Computed values

| Crystal | Symmetry | Theory | Bulk modulus B [GPa] |
|---|---|---|---|
| ordered CoPTe0.625Se0.375 | P1, #1 | GGA-PBEsol | 140 |